Simulation summary

| compound | space group | theory | result |
|---|---|---|---|
| monoclinic Nb₂O₁₁SrV₂ | Cm | r2SCAN | density-of-states mass of conduction electrons 1.5 m_e; conduction-band effective DOS at 300 K 4.6e+19 cm^-3; energy separation to the next conduction band 0.03 eV; hole effective mass m_h* 3.2 m_e; m_h* (DOS) 4.2 m_e; effective density of states for holes at T = 300 K 2.1e+20 cm^-3 |
| monoclinic Ce₂O₁₁Te₄ | C2/c | r2SCAN+U | density-of-states mass of conduction electrons 3.1 m_e; conduction-band effective DOS at 300 K 1.4e+20 cm^-3; energy difference from the first conduction band to the next with the same spin 0.00 eV; opposite-spin CB edge relative to the overall CB minimum 0.06 eV; m_h* (DOS) 16 m_e; effective density of states for holes at T = 300 K 1.5e+21 cm^-3 |
| monoclinic C₁₀H₁₈MnN₂O₈ | P2₁/c | r2SCAN+rVV10 | density-of-states mass of conduction electrons 6.6 m_e; conduction-band effective DOS at 300 K 4.3e+20 cm^-3; energy difference from the first conduction band to the next with the same spin 0.00 eV; hole effective mass m_h* 19 m_e; m_h* (DOS) 10 m_e; effective density of states for holes at T = 300 K 8.4e+20 cm^-3 |
| trigonal I₂La₂Sn | P3̄m1 | r2SCAN+rVV10 | density-of-states mass of conduction electrons 1.1 m_e; conduction-band effective DOS at 300 K 2.8e+19 cm^-3; energy separation to the next conduction band 1.39 eV; hole effective mass m_h* 1.6 m_e; m_h* (DOS) 3.1 m_e; effective density of states for holes at T = 300 K 1.3e+20 cm^-3 |